Simulation summary

Crystal	Space group	Case	Theory	Remark	Result
orthorhombic ordered NbAs0.5P0.5	Imm2, No. 44	-	HSE06	-	formation energy per atom -1.02 eV atom⁻¹
anti-CdI2-type dititanium monoxide	P-3m1, No. 164	-	OFR2	-	electronic DOS in a window of about ±0.2 eV centered on the Fermi energy 0.339 states/eV per atom; mean Fermi velocity ⟨vF⟩ 4.086 10⁵ m/s
orthorhombic Pd2Pt	Cmcm, No. 63	on the lattice of PtNi2	PBEsol	-	electronic DOS in a window of about ±0.2 eV centered on the Fermi energy 1.424 states/eV per atom
AgCuSn4	P4/mmm	-	MACE-MPA-0 (machine-learned potential)	-	formation energy per atom 0.03 eV atom⁻¹
InGa4P5	R3m	-	PET-OMat-S (machine-learned potential)	-	lowest ω_opt(Γ) (< 0 if imaginary) 47.15 cm⁻¹
tetragonal LiNaSeO4	I-4, No. 82	-	LDA	doubtful: it relaxed to a cell whose proportions differ from the given one's by over 8%	CBM effective mass 0.72 m_e
tetragonal ZnK2SiTe4	I-42m, No. 121	-	N12	-	elastic stiffness c33 54.62 GPa; elastic stiffness c44 8.03 GPa; highest Γ-point phonon frequency of the simulation cell 357.8 cm⁻¹; Poisson's ratio νH in the Hill approximation 0.259; polycrystalline longitudinal sound velocity 2.668 km s⁻¹; transverse sound velocity vt of the polycrystalline aggregate 1.522 km s⁻¹
Ba2CuPdGe6	Amm2	-	MACE-MPA-0 (machine-learned potential)	-	bulk modulus 60 GPa
PdAgO2	Pmmm	+1% biaxial strain in the (001) plane	MACE-MPA-0 (machine-learned potential)	-	V/N 14.1 Å3/atom
Al8PAs5Sb2	R3m	-	PBEsol	-	bulk modulus 67 GPa
tetragonal Co3Ta	I4/mmm, No. 139	-	BEEF-vdW	-	net spin moment 0.60 μB per atom
trigonal Sn2TiVC4	P3m1, No. 156	-	PBEsol	-	electronic DOS in a window of about ±0.2 eV centered on the Fermi energy 0.362 states/eV per atom
monoclinic potassium fluoroselenite	P2_1/m, No. 11	-0.8% uniaxial strain along [100]	HSE06	-	calculated energy gap 5.18 eV
trigonal AlGa2Ni2	P-3m1, No. 164	-	r2SCAN	-	electronic DOS in a window of about ±0.2 eV centered on the Fermi energy 0.244 states/eV per atom
monoclinic In2ZnO2Se2	C2, No. 5	-	SevenNet-0 (machine-learned potential)	-	formation energy per atom -0.92 eV atom⁻¹
monoclinic Pt3Co	C2/m, No. 12	+1.2% biaxial strain in the (001) plane	HSE06	without LO-TO splitting	highest phonon wavenumber at q = 0 (without LO–TO splitting) 210 cm⁻¹